With r²SCAN, we obtain for Cr3Tc2C4 (space group P63/mmc, No. 194) a density of 7.97 g/cm³, an energy above competing phases of 77 meV/atom, a cohesive energy of 5.89 eV/atom and a states at Fermi level of 0.39 per eV per atom.